Computed values

With HSE06 hybrid DFT, we obtain for monoclinic Mg6Te5Se [C2/m] a calculated smallest direct gap of 1.173 eV.
With r2SCAN+rVV10+SOC, we obtain for Lu2Si2O7 [C2/m] (+2.25% shear strain between [001] and [010]) a hole mass (harmonic mean over directions) of 3.077 m_e, an energy relative to the unstrained cell of 1.534 meV/atom and a shear stress of 1.759 GPa.
Calculations on TaCoSi [Cmcm] with DFT (PBEsol) (remark: without LO-TO splitting) yield a highest zone-center phonon frequency of 488 cm-1.
With r2SCAN meta-GGA, we obtain for tetragonal Ag5F4Cl [I4/m] a density of 6.806 g/cm³, a mean distance to the nearest neighbour of 2.405 Å, a lattice constant a of 7.916 Å, a lattice constant c of 5.068 Å and a mean distance from the Cl site to its 6 nearest neighbours of 2.659 Å.
Calculations on trigonal Fe6SiC2F6 [P-31m] (lattice fixed to that of Ti6SiC2F6) with r2SCAN+rVV10 yield a calculated band gap of 0.00 eV.
Calculations on Ir7Al [Fm-3m] with RPA@r2SCAN yield a formation energy of -0.25 eV/atom.
With HSE06 hybrid DFT, we obtain for KLiVF6 [P312] a largest spin moment on one atom of 0.965 μB.
With WC, we obtain for orthorhombic Mn5Cr [Cmmm] (remark: doubtful: it includes the strain energy of another functional's geometry) a formation energy of 0.07 eV/atom.
Calculations on cubic Ti6NiAl [Pm-3] with DFT (PBEsol) yield a volume of 15.3 Å³/atom.
Calculations on rhombohedral V3WS6 [R3] (lattice fixed to that of Nb3WS6) with r2SCAN meta-GGA yield a calculated band gap of 0.00 eV.
With r2SCAN meta-GGA, we obtain for Ag2CuSbTe4 [I-42m] a lattice constant a of 6.233 Å, a lattice constant c of 12.88 Å, a density of 6.049 g/cm³ and a mean distance to the nearest neighbour of 2.655 Å.
Calculations on trigonal ordered Ga0.875Al0.125Se0.625S0.375 [P3m1] with HSE06+D3 yield a calculated smallest direct gap of 2.279 eV.